First-principles data

According to DFT (PBEsol), tetragonal FeCo4Ga5 (101) in P4/mmm, tetragonal (11.1 Å thick layer) has a surface energy of 2.47 J/m².
At the rev-vdW-DF2 level, TlSe-type TlInTe2 (101) in I4/mcm, tetragonal (8.1 Å thick layer) (remark: doubtful: it includes the strain energy of another functional's geometry) shows a surface energy of 0.49 J/m².
At the DFT (r2SCAN) level, trigonal Cd2ZnSe3 (11-20) in P3m1, trigonal (10.5 Å thick layer) shows a surface energy of 0.34 J/m².
At the SevenNet-l3i5 (machine-learned potential) level, the (010) surface of Hf3BSe3 in P21/m (8.9 Å film) shows a surface energy of 1.12 J/m².
At the GAM level, monoclinic Nb10C7 (110) in C2/m, monoclinic (9.7 Å thick layer) (remark: doubtful: it includes the strain energy of another functional's geometry) shows a surface energy of 3.51 J/m².
According to N12, monoclinic CuAlSTe (010) in Cc, monoclinic (4.0 Å thick layer) (remark: doubtful: it includes the strain energy of another functional's geometry) has a surface energy of 0.24 J/m².
At the DFT (PBEsol) level, the (010) surface of TiNi5 in Cmmm (21.1 Å film) shows a surface energy of 2.42 J/m².
According to hybrid DFT (HSE06), monoclinic Mg2TaN3 (110) in C2/c, monoclinic (9.9 Å thick layer) has a surface energy of 1.52 J/m².
According to vdW-DF, trigonal Ir2Rh (0001) in P-3m1, trigonal (19.8 Å thick layer) has a surface energy of 2.47 J/m².
At the HSE12 level, tetragonal Y3CuZn2 (110) in P4/mmm, tetragonal (9.8 Å thick layer) (remark: doubtful: it includes the strain energy of another functional's geometry) shows a surface energy of 1.15 J/m².
According to DFT (r2SCAN), the (110) surface of Hf2MnRh in P4/mmm (11.2 Å film) (remark: doubtful) has a surface energy of 2.02 J/m².
According to PET-OMat-S (machine-learned potential), the (010) surface of La2CoMnO6 in P21/c (5.4 Å film) has a surface energy of 0.84 J/m².
At the hybrid DFT (HSE06) level, the (100) surface of YNiCuSi2 in I-4m2 (9.8 Å film) (remark: doubtful: it includes the strain energy of another functional's geometry) shows a surface energy of 1.89 J/m².
According to PET-MAD-S 1.6 (machine-learned potential), tetragonal CaAg2Zn2 (100) in I4/mmm, tetragonal (6.3 Å thick layer) has a surface energy of 0.88 J/m².
According to hybrid DFT (HSE06), tetragonal SrFeCoSi2 (100) in I-4m2, tetragonal (5.9 Å thick layer) (remark: doubtful: it includes the strain energy of another functional's geometry) has a surface energy of 0.84 J/m².
At the r²SCAN+SOC level, tetragonal ZrTaSi (100) in P4/nmm, tetragonal (3.8 Å thick layer) (remark: doubtful: it includes the strain energy of another functional's geometry) shows a surface energy of 2.46 J/m².
According to SevenNet-0 (machine-learned potential), hexagonal CaYS2 (11-20) in P63/mmc, hexagonal (7.7 Å thick layer) has a surface energy of 0.72 J/m².
At the LDA+SOC level, orthorhombic URuB4 (010) in Cmmm, orthorhombic (14.0 Å thick layer) (remark: doubtful: it includes the strain energy of another functional's geometry) shows a surface energy of 3.31 J/m².
According to DFT-LDA, rhombohedral CoPt3Cu3 (11-20) in R3m, rhombohedral (4.0 Å thick layer) (remark: doubtful: it includes the strain energy of another functional's geometry) has a surface energy of 2.66 J/m².
At the mBEEF level, the (001) surface of Te in Pm-3m (16.2 Å film) shows a surface energy of 0.16 J/m².
At the DFT (PBEsol) level, the (100) surface of Li3NbO4 in I4/mmm (10.2 Å film) shows a surface energy of 0.60 J/m².
According to hybrid DFT (HSE06), tetragonal Mg2Y3Ag (110) in P4/mmm, tetragonal (7.8 Å thick layer) (remark: doubtful: it includes the strain energy of another functional's geometry) has a surface energy of 1.05 J/m².
According to HSE12, monoclinic TlHfS2F (010) in P21/m, monoclinic (3.6 Å thick layer) (remark: doubtful: it includes the strain energy of another functional's geometry) has a surface energy of 0.33 J/m².
At the PET-MAD-S 1.6 (machine-learned potential) level, V2CSn MAX phase (11-20) (7.7 Å thick layer) shows a surface energy of 2.18 J/m².